Within r2SCAN, the (110) surface of Zn2PtO4 (space group P4122) (remark: may be polar) is found to have a surface energy per unit area of 1.75 J/m².
Na6SeS5 (space group P-62m) was studied in r²SCAN+rVV10, where its formation energy from the elements equals -1.02 eV per atom.
Within r2SCAN, AlAgMn2 (space group P4/mmm) is found to have a total magnetic moment per atom of 0.00 Bohr magnetons per atom.
Within r²SCANh, AuBiO2 (space group P-1) is found to have a calculated E_gap of 1.23 eV.
Within r²SCAN+rVV10, VCuCs2Se4 (space group Fddd) is found to have a formation energy from the elements of -1.11 eV per atom.
ZnRh2MnSb (space group P4/nmm) was studied in r2SCAN, where its K_0 equals 121 GPa.
BeZnMgTe3 (space group P61) was studied in r²SCAN+rVV10, where its density equals 4.82 g/cm³, its energy relative to the most stable decomposition products equals 35 meV atom⁻¹ and its E_coh per atom equals 3.12 eV per atom.
Bi3Pt3K2 (space group P63/mcm) was studied in PBEsol (remark: the magnetic order is undecided), where its maximum local magnetic moment equals 0.21 μB, its saturation magnetization equals 0.00 T, its magnitude of the spin polarisation P at the Fermi energy equals 0.00 % and its energy change from FM to the most stable non-FM ordering equals -2 meV per magnetic atom.
IrSc3O7(0 1 1) surface (space group C2221) was studied in HSE06, as a correction to r²SCAN+rVV10 (remark: the crystal distorts in a learned potential), where its HSE06-calculated ionization energy (IE) equals 6.63 eV and its E_vac − E_CBM (HSE06, most stable face) equals 5.03 eV.
Pd4Ni5Zr3 (space group C2/m) was studied in r2SCAN, where its atomic volume equals 14.3 Å³ per atom.
Within r2SCAN, BeCN2 (space group I-4m2) is found to have a total magnetic moment per atom of 0.00 Bohr magnetons per atom.
Within the study of adsorption in HSE06+D4 (starting from r²SCAN's structures), the (0001) surface of TaPt9Sn2 (space group P-3m1) is found to have an adsorption energy of hydrogen from HSE06 with the D4 dispersion correction of -0.47 eV, an adsorption energy of sulfur from HSE06 with the D4 dispersion correction of -1.23 eV and a difference in adsorption energies ΔE_ads(H) − ΔE_ads(S) from D4-corrected HSE06 of 0.75 eV.